- ordered Al2CSe0.5S0.5 [I-4], boron-for-carbon substitution (B_C): r²SCAN, against HSE06's band edges donor level below the CBM 1.47 eV, energy separation between the deepest defect level and the nearest band edge 0.82 eV, acceptor level above the VBM 1.64 eV, classical capture barrier 0.87 eV, peak position of the acceptor luminescence band 1.22 eV
- RbPtSi [Cmce]: DFT-r2SCAN cell volume per atom 29.1 Å3/atom
- scandium gallium antimonide Sc10Ga3Sb3 [Pmm2]: DFT-r2SCAN cell volume per atom 21.9 Å3/atom
- hexagonal antiperovskite Ba3SbN: DFT-r2SCAN cell volume per atom 33.4 Å3/atom
- LBO (lithium triborate): DFT-r2SCAN net spin moment 0.00 μ_B/atom
- In3AlN4 [Pmn21]: DD-RSH-CAM with spin-orbit coupling calculated band gap 1.82 eV
- barium zinc silicide Ba4ZnSi3 [Amm2], (001) slab: DFT-r2SCAN surface energy 0.28 J/m2
- CuNi2O4 [C2/m], (112) surface, slab: large: DFT-r2SCAN r²SCAN ΔE_ads(H) -1.27 eV
- Cu2CdSiTe2Se2 [Fmm2]: r²SCAN+rVV10 calculated density 5.70 g/cm³, formation energy ΔEcp relative to the most competing phases 31 meV/atom, cohesion energy 3.40 eV atom⁻¹
- titanium nitride Ti8N5 [R-3m]: DFT-r2SCAN shear modulus μ 98 GPa, modulus of elasticity in tension 256 GPa
- chromium telluride CrTe5 [P2/m]: DFT-r2SCAN (remark: the magnetic order is undecided) net spin moment 0.00 μ_B/atom
- magnesium scandium aluminum oxide MgScAlO4 [P2/m]: r²SCAN+rVV10 E_form -3.44 eV atom⁻¹